We ran LDA (CP2K, on a learned potential's structure) on the molybdenum Σ5(310) boundary with an interstitial sulfur impurity at site #1 and found that its specific resistance is 1.300 fΩ m².
We ran LDA (SIESTA, on a learned potential's structure, single-ζ) on the Ru (31-40) GB with V_Ru (loose site) and found that its specific resistance is 0.7795 fΩ m².
We ran LDA (CP2K, on a learned potential's structure) on a Σ3 CSL twist boundary on the (110) plane of Cu and found that its specific resistance is 0.1174 fΩ m².
We ran LDA (CP2K, on a learned potential's structure) on a Σ13(320) copper grain boundary with sulfur replacing the host atom at the large-volume site and found that its specific resistance is 0.658 fΩ m².
We ran LDA (SIESTA, on a learned potential's structure, single-ζ) on the Ru (10-11) grain boundary with substitutional S at the tight site and found that its specific resistance is 0.7475 fΩ m².
We ran LDA (SIESTA, on a learned potential's structure, single-ζ) on a Σ5 twist (100) grain boundary in Mo with its roomy atom taken out, in a 2-fold cell and found that its specific resistance is 0.951 fΩ m².